First-principles data

* tetragonal vanadium digermanide (#139): r2SCAN volume 14.5 Å³ per atom
* Li3Zn (P-6m2): rMS-RPBEl (remark: doubtful: the cell isn't fully relaxed) volume 17.9 Å³ per atom
* tetragonal Sb2Se (#129): HSE06+D3(BJ) volume 24.5 Å³ per atom
* tetragonal WCuPtNi (#119): LDA volume 12.7 Å³ per atom
* double perovskite Ba2LuSbO6: SCAN+rVV10 volume 14.5 Å³ per atom
* hexagonal Zr2S (#194), ε_[0001] = -0.75%, uniaxial: GFN1-xTB (tight binding) volume 24.7 Å³ per atom
* tetragonal Cr2Tl (#139): r2SCAN volume 14.9 Å³ per atom
* Zn3S2Te (Imm2): Stillinger-Weber (force field) volume 22.8 Å³ per atom